When Lu substituting for Y in Y2GaTe (R-3m) (1 in 14) is calculated with DFT-r2SCAN, the substitution energy is 0.35 eV.